First-principles data

## WPrN3 (R3c, No. 161)
HSE results
remark: 4f levels left out
theoretical smallest direct gap: 2.38 eV
theoretical SOC-corrected band gap: 1.99 eV
theoretical minimum direct band gap with spin-orbit coupling: 2.23 eV

## C8H14O8 (P-1, No. 2)
HSE results
theoretical smallest direct gap: 6.85 eV
theoretical SOC-corrected band gap: 6.83 eV

## HfLi2I6 (R-3, No. 148)
r2SCAN+rVV10 results
theoretical smallest direct gap: 2.49 eV
theoretical SOC-corrected band gap: 2.04 eV

## BaLaGaO4 (P212121)
GW (G0W0 from r2SCAN) results
theoretical smallest direct gap: 6.28 eV
quasi-particle pole strength at the valence band top: 0.77
quasi-particle pole strength at the conduction band bottom: 0.83
theoretical SOC-corrected band gap: 6.27 eV
theoretical minimum direct band gap with spin-orbit coupling: 6.27 eV

## RuTlF5 (C2/c, No. 15)
HSE results
theoretical smallest direct gap: 2.42 eV

## SrCsI3 (Cmcm, No. 63)
r2SCAN+rVV10 results
theoretical smallest direct gap: 4.30 eV
theoretical SOC-corrected band gap: 3.87 eV

## C10H9NO3 (P-1, No. 2)
HSE results
theoretical smallest direct gap: 4.84 eV
theoretical SOC-corrected band gap: 4.80 eV

## Cm2CF2 (P-3m1, No. 164)
r²SCAN results
theoretical smallest direct gap: 1.24 eV

## OsCaTl2O6 (C2/m, No. 12)
HSE results
theoretical smallest direct gap: 1.66 eV
theoretical SOC-corrected band gap: 0.26 eV
theoretical minimum direct band gap with spin-orbit coupling: 1.57 eV

## AuPdO2 (C2/m, No. 12)
HSE results
theoretical smallest direct gap: 0.95 eV
theoretical SOC-corrected band gap: 0.46 eV
theoretical minimum direct band gap with spin-orbit coupling: 0.86 eV

## NaTlF2 (P4/nmm)
r2SCAN+rVV10 results
theoretical smallest direct gap: 3.48 eV
theoretical SOC-corrected band gap: 3.20 eV

## PbLi2Cs3F9 (P-3m1, No. 164)
r²SCAN results
theoretical smallest direct gap: 3.20 eV
theoretical SOC-corrected band gap: 3.16 eV

## C12H14CuN4O4 (P21)
HSE results
theoretical smallest direct gap: 4.00 eV

## MoFr2Br6 (Fm-3m, No. 225)
HSE results
theoretical smallest direct gap: 1.46 eV

## Na3PTe4 (I-43m)
HSE results
theoretical smallest direct gap: 0.33 eV
theoretical SOC-corrected band gap: 0.34 eV
theoretical minimum direct band gap with spin-orbit coupling: 0.34 eV

## La2CN3I (Cmmm, No. 65)
HSE results
theoretical smallest direct gap: 3.12 eV
theoretical SOC-corrected band gap: 2.50 eV
theoretical minimum direct band gap with spin-orbit coupling: 3.11 eV